{"formula": "doubly H-occupied O vacancy in amorphous indium zinc oxide (In/Zn = 1/2)", "case": "7 sampled sites that can trap electrons, Fermi level at the conduction band minimum", "xc": "HISS", "remark": "a learned potential made the glass; not checked against measurements", "sites stable in the +2 charge state, as a share of all sites [%]": 100}